## Pb3SnCs4I12 in I4/m
PET-MAD-S 1.6 (machine-learned potential) results
Voigt–Reuss–Hill shear modulus: 6.78 GPa
VRH Young's modulus: 17.81 GPa
max. Γ phonon freq. (computed cell): 116.2 cm-1
mixing enthalpy with respect to P4/mbm CsSnI3 and P4/mbm CsPbI3: 1.149 meV per atom

## CuCd2ScS4 in I-42m
PET-OMat-S+D3(BJ) (machine-learned potential) results
Voigt–Reuss–Hill shear modulus: 13.05 GPa
VRH Young's modulus: 36.78 GPa
C11: 77.40 GPa
C12: 62.34 GPa
C13: 62.93 GPa
C33: 77.95 GPa

## Al12MoWZr2 in Pmmm
EAM (force field) results
remark: doubtful: it relaxed to a cell whose proportions differ from the given one's by over 8%
Voigt–Reuss–Hill shear modulus: 12.95 GPa
VRH Young's modulus: 36.90 GPa
max. Γ phonon freq. (computed cell): 270.3 cm-1
ν_H: 0.424
v_L (polycrystal): 4.603 km/s
polycrystalline shear wave velocity: 1.668 km/s

## Co3Ti3SiGe2 in P-6
MACE-MPA-0 (machine-learned potential) results
Voigt–Reuss–Hill shear modulus: 71.85 GPa
VRH Young's modulus: 190.3 GPa
max. Γ phonon freq. (computed cell): 408.6 cm-1
mixing enthalpy with respect to P-62m TiCoGe and P-62m TiCoSi: 6.986 meV per atom
ν_H: 0.324
v_L (polycrystal): 6.410 km/s